When TmGdH2Cl4 (P-6m2) is calculated with r2SCAN+rVV10, the net moment without the 4f moments of Tm is 0.00 μB per formula unit.